Computed values

| compound | space group | method | remark | net spin moment [μB/atom] |
|---|---|---|---|---|
| ilmenite cobalt titanate | - | r²SCAN+U | - | 0.00 |
| Ag1 Nd2 Se1 | R3̄m | r²SCAN+rVV10 | 4f moments left out | 0.00 |
| Pd7 Sb2 Sn1 | I4/mmm | r²SCAN | - | 0.00 |
| Al1 C1 Zr3 | Cmcm | r²SCAN | - | 0.00 |
| SrPd4Sb2 | P42/mnm | r²SCAN | - | 0.00 |
| In1 O1 Sc3 | Pm3̄m | r²SCAN | - | 0.00 |
| 4H-barium manganite | P6₃/mmc | r²SCAN | - | 0.00 |
| Ce5 O16 Zr3 | C222 | r²SCAN+rVV10 | - | 0.00 |
| Al15 Cr1 O32 Zn8 | R3̄m | r²SCANh | the magnetic order is undecided | 0.05 |
| ordered Ni₂CuGe₀.₅Si₀.₅ | P4/mmm | r²SCAN | - | 0.00 |
| calcium scandate | Cmcm | HSEsol | - | 0.00 |
| Be3 Ru1 | I4/mmm | r²SCAN | - | 0.00 |
| PtSe4 | P21/c | r²SCAN+rVV10 | - | 0.00 |
| As1 Sc5 Se5 | C2/m | r²SCAN | - | 0.00 |
| As4 Se8 Si1 | F4̄3m | r²SCAN+rVV10 | - | 0.00 |
| gamma-Cu₃SbS₃ | - | r²SCAN+rVV10 | - | 0.00 |